Computed values

PET-OMAD-S (machine-learned potential) predicts that AgTa₅ (C2/m) has a heat of formation of 0.15 eV/atom.
DFT (PBEsol) predicts that GeSe₄TeZn₄ (I4/m) has a heat of formation of -0.33 eV/atom.
SCAN+rVV10 predicts that Co₄FeHf (F4̄3m) (remark: doubtful: it includes the strain energy of another functional's geometry) has a heat of formation of -0.22 eV/atom.
PET-OMAD-S (machine-learned potential) gives Al₃As₅Ga₄P₂ (R3m) a heat of formation of -0.39 eV/atom.
DFT (PBEsol) predicts that sulvanite-type Cu₃NbTe₄ (P4̄3m) has a heat of formation of -0.01 eV/atom.
hybrid DFT (HSE06) gives Se₃SiYb₄ (I4/mmm) (remark: doubtful: it includes the strain energy of another functional's geometry) a heat of formation of -1.44 eV/atom.
DFT (PBEsol) gives IrPbRhSc₃ (I4/mmm) (I4/mmm order with 80% unlike pairs) a heat of formation of -0.80 eV/atom.
DFT (PBEsol) gives Al₂CrFe₂Ir₂Ti (P4̄m2) (remark: not the ground state) a heat of formation of -0.52 eV/atom.
MACE-MPA-0 (machine-learned potential) predicts that Ge₂Ni₂PdW (P4mm) has a heat of formation of -0.12 eV/atom.
PET-OMAD-S (machine-learned potential) gives InLaSe₂ (R3m) a heat of formation of -1.23 eV/atom.
DFT (PBEsol) gives NiAs-type IrSn (P6₃/mmc) a heat of formation of -0.23 eV/atom.
revTPSS predicts that strontium aluminum niobate (Sr₂AlNbO₆) (Fm3̄m) has a heat of formation of -2.99 eV/atom.